Computed values

| compound | case | method | remark | result |
|---|---|---|---|---|
| amorphous InGaZnO4 with 6.9 OH per nm² | reaction MoO2Cl2 → MoO2Cl* + Cl* at a full inhibitor layer of aniline (bound by aniline + OH* → C6H6N* + H2O; 4.3 per nm²), 1.16 nm² cell | rev-vdW-DF2//r2SCAN+rVV10 | not checked against measurements; one patch of a glass that a learned potential made; the slab has a lower form | final-state energy with products adsorbed, relative to reactants at infinite separation -0.40 eV |
| amorphous SiO2 with 4.1 OH/nm² | reaction O-H* + HfCp2Me2 → O-Hf(C5H5)Me2* + CpH (HfCp2Me2 = bis(cyclopentadienyl)dimethylhafnium), 1.45 nm² supercell, gas pressure 10 Pa | transition-state theory on optB88-vdW//r2SCAN+rVV10 | r2SCAN+rVV10 missed its lab check on sticking probabilities; one patch of a glass that a learned potential made; the saddle may be that of another motion; the slab has a lower form; with estimated vibrations | log10 k_fwd (k_fwd in s⁻¹, adsorbed reactant) at 250 °C -2.8 |
| silicon-I | H interstitial defect neighboring a substitutional Bi impurity, charge 0, C3v symmetry, local vibrational mode: the 2nd highest of 2, a bend or wag of H across its bond to Si, 2-fold degenerate | PBEsol at r2SCAN's lattice | - | harmonic vibrational frequency (64-site supercell, single k-point) 752 cm^-1 |
| aniline adsorbed on β-Si3N4(0001) with 6.0 NH2 and 6.0 NH per nm² | coverage 0.67 per nm², intact | r2SCAN+rVV10 | - | slab deformation energy 0.06 eV; deformation energy of the adsorbate 0.02 eV; interaction term of the adsorption energy, with adsorbate and surface in their deformed geometries -0.75 eV; dispersion component of the adsorption energy from the nonlocal correlation functional -0.30 eV |
| amorphous HfO2 with 6.7 OH/nm² | reaction O-H* + Ru(tmm)(CO)3 → O-Ru(CO)3(tmm·H)* (Ru(tmm)(CO)3 = tricarbonyl(trimethylenemethane)ruthenium) at a full inhibitor layer of 3-hexyne (bound by hexyne + H* → C6H11*; 2.5 per nm²), lateral cell area: 1.19 nm² | ωB97M-V//r2SCAN+rVV10 | not checked against measurements; one patch of a glass that a learned potential made | transition-state energy relative to the separated reactants 2.06 eV; activation barrier from the adsorbed state 2.70 eV; ΔETS, inhibited minus uninhibited surface, each at its best site 1.51 eV; final-state energy with products adsorbed, relative to reactants at infinite separation 0.46 eV |
| Sn at the Σ3 (112)[1-10] symmetric tilt grain boundary (coherent twin) in bcc Mo | 1.37 solute atoms/nm² | r2SCAN | this method missed its lab check | minimum segregation energy over all sites, relative to the most stable bulk Mo site (negative if bound) -0.26 eV |
| adsorbate-free TiN(100) versus a-Si3N4 with coverages of 4.3 NH2 nm⁻² and 4.3 NH nm⁻² | initial uptake of (2,4-dimethylpentadienyl)(ethylcyclopentadienyl)ruthenium after the inhibitor acetylacetone (enol) (100 Pa; a full layer wherever it stays), P_prec = 10 Pa | transition-state theory on rev-vdW-DF2//r2SCAN+rVV10 (no better than guessing on published processes) | this method missed its lab check on sticking probabilities; first steps on ideal surfaces, not a film's selectivity; one patch of a glass that a learned potential made; the slab has a lower form; this approach missed its lab check on selectivity; uptake on Si3N4 may be too low; uptake on TiN(100) is rough | log10 of the uptake rate ratio, TiN(100) versus Si3N4, 250 °C -41.4; log10 of the uptake rate ratio, TiN(100) versus Si3N4, 350 °C -35.7 |
| bare Ru(0001) surface | reaction Ru(EtCp)2 → C14H17Ru* + H* (by C-H scission; Ru(EtCp)2 = bis(ethylcyclopentadienyl)ruthenium), 1.01 nm² supercell, gas pressure 10 Pa | transition-state theory on r2SCAN+rVV10 | this method missed its lab check on sticking probabilities; a higher saddle may lie on the way; crowded by its periodic images; the adsorbed molecule has a nearly broken bond | Arrhenius activation energy referenced to the adsorbed state at 250 °C 0.17 eV; log₁₀ of the Arrhenius prefactor for the surface reaction starting from the adsorbed state, in s⁻¹, at 250 °C 13.0; log10 k_fwd (k_fwd in s⁻¹, adsorbed reactant) at 250 °C 11.3 |
| amorphous GaZnO_x (Ga/Zn = 1/5) | H atom (neighbours Zn at 1.60 Å (which has 3 O), Zn at 1.86 Å (4 O); nearest O at 2.54 and 2.59 Å) at an O vacancy holding one H (charge 0; as H on metal; the missing O was bonded to 4 Zn; nearest metals Zn at 1.9 Å, Zn at 1.9 Å, Zn at 1.9 Å, Zn at 2.7 Å and Zn at 2.9 Å) | LAK on r2SCAN geometries | a learned potential made the glass; it may ionize in a larger cell; this form is never the stable one in HSE06 | l = 0 component of the spin population in the atom's PAW augmentation sphere 0.021 electrons |
| amorphous multicomponent oxide with In, Ga and Zn cations in a mole ratio of 2:1:1 | Ga atom (bonded to 5 O; 3.30 Å from the defect) at interstitial H (charge +1; as a hydroxyl; nearest metals In at 2.5 Å, Ga at 2.7 Å, In at 2.7 Å, In at 2.8 Å and In at 3.1 Å) | r2SCAN | not checked against measurements; a learned potential made the glass; without the cell's charged background, about 0.2 eV higher per unit of positive charge; with the core hole its sign may differ | ΔEB(Ga 1s, initial state) with respect to the pristine-film Ga average 0.18 eV; initial-state chemical shift of the Ga 1s XPS binding energy from the same atom's defect-free value 0.08 eV |
| B-niobium pentoxide | H incorporated on the O sublattice, 8f Wyckoff site, 2 Nb neighbours at a mean 1.94 Å, elemental reservoirs | r2SCAN with HSE06 band edges | not checked against measurements | defect formation energy with EF halfway between the VBM and CBM 2.90 eV; equilibrium charge state for a mid-gap Fermi level 1 e |
| the reaction RhO(Cp)* → RhO* + (Cp)* on Rh(211) | - | harmonic transition-state theory on RPBE//rev-vdW-DF2 | the saddle has no imaginary mode on a rigid slab | common logarithm of the rate constant of the back reaction in s⁻¹ per site, at 300 °C and unit coverages 10.2 |